Calculated properties

## ScIn<sub>3</sub> contact on Si(110)
r2SCAN with HSE06 band edges results
remark: this method failed its lab check
Schottky barrier Φ<sub>n</sub>: 0.34 eV
Schottky barrier Φ<sub>p</sub>: 0.78 eV

## R-3m Bi4Se3(0001) on P21/m ZrS3(001)
r2SCAN+rVV10 with HSE06 band edges results
remark: this method failed a lab check: a barrier's change between two metals on one substrate
Schottky barrier Φ<sub>n</sub>: 0.14 eV
Schottky barrier Φ<sub>p</sub>: 1.83 eV

## La<sub>2</sub>BiO<sub>2</sub>(103) deposited on Ta<sub>2</sub>O<sub>5</sub>(110)
r2SCAN+rVV10 results
remark: this method failed a lab check: work of separation
W<sub>sep</sub>: 1.29 J/m2

## amorphous SiO<sub>2</sub>/largely crystalline HfO<sub>2</sub> stack with an Li–Pb oxide layer, 75% Li and 25% Pb
r2SCAN with HSE06's opening results
remark: a learned potential made the glass
calculated band gap E<sub>g</sub> of the slab: 4.590 eV

## TiSi<sub>2</sub>(001) [Fddd] deposited on ZnSiAs<sub>2</sub>(110)
r2SCAN+rVV10 results
remark: this method failed a lab check: work of separation
W<sub>sep</sub>: 1.42 J/m2

## largely disordered AgY gate on amorphous Al<sub>2</sub>O<sub>3</sub>
r2SCAN results
remark: a learned potential made the glass
Φ<sub>m</sub> of the separated electrode: 3.002 eV
unrelaxed work of adhesion: 3.719 J/m2

## film of ZnSe(110) on MoO<sub>3</sub>(100)
r2SCAN+rVV10 with HSE06 band edges results
valence band offset (film relative to the substrate): 2.63 eV
conduction band offset (film relative to the substrate): 1.76 eV

## Ti<sub>2</sub>AlN(0001) deposited on Pd<sub>3</sub>P<sub>2</sub>S<sub>8</sub>(0001)
r2SCAN+rVV10 results
remark: this method failed a lab check: work of separation
W<sub>sep</sub>: 1.85 J/m2

## Ga substituting for Si at the WSi<sub>2</sub>(110)/Si(111) interface, 0.49 × 10¹⁴ atoms per square centimeter
r2SCAN results
remark: a nearly equal site gives another shift; an idealized interface; this method failed its lab check
ΔΦ<sub>Bn</sub> (doped − undoped): 0.10 eV

## film of MgGeN<sub>2</sub>(010) on SrMoO<sub>4</sub>(001)
r2SCAN+rVV10 with HSE06 band edges results
valence band offset (film relative to the substrate): 1.28 eV
conduction band offset (film relative to the substrate): 0.26 eV

## NiAl contact on AlN(10-10)
r2SCAN with HSE06 band edges results
remark: this method failed its lab check
Schottky barrier Φ<sub>n</sub>: 2.76 eV
Schottky barrier Φ<sub>p</sub>: 2.85 eV

## Ag in the Co matrix (T = 900 K)
r2SCAN results
ΔG<sub>seg</sub> at grain boundaries: -0.722 eV
ΔE<sub>seg</sub> (deepest site): -1.227 eV
volume change per solute atom: 6.202 Å3

## LaRu<sub>2</sub>(110) deposited on CuBS<sub>2</sub>(101)
r2SCAN+rVV10 results
shortest nearest-neighbor distance across the interface: 2.27 angstrom
potential step due to the interface dipole: -0.85 eV

## Al in place of Si at the interface of NiSi(100) on Si(111), 1.3×10¹⁴ per cm²
r2SCAN results
remark: the contact is strongly strained; the reference site may not be converged; an idealized interface; this method failed its lab check
impurity energy at the interface relative to the Si interior: -1.54 eV
ΔE<sub>seg</sub> (NiSi bulk → interface): -0.41 eV
transfer energy from bulk Si to bulk NiSi: -1.13 eV

## P4/mbm Hf3Si2(110) on Pnma MoO3(100)
r2SCAN+rVV10 with HSE06 band edges results
remark: this method failed a lab check: a barrier's change between two metals on one substrate
Schottky barrier Φ<sub>n</sub>: 0.12 eV
Schottky barrier Φ<sub>p</sub>: 3.08 eV

## Ta2Co on GaN(10-10)
r2SCAN results
interfacial energy: 0.93 J/m2